Computed values

Q: What does r2SCAN meta-GGA give for Al1 Co1 Nb1 Ni1 (space group P4/nmm)?
A: The density of states within about 0.4 eV of the Fermi energy is 0.437 states/eV per atom and the spin polarisation of the electronic states near the Fermi level is -8.65 %.

Q: What does r2SCAN+D3(BJ) give for O6 Se2 Zr1 (space group P3̄m1) (ε_biax = +3% in the (0001) plane)?
A: The m_h* (harmonic average over directions) is 1.877 m_0 and the average in-plane stress (σ_xx + σ_yy)/2 (tensile > 0) is 5.550 GPa.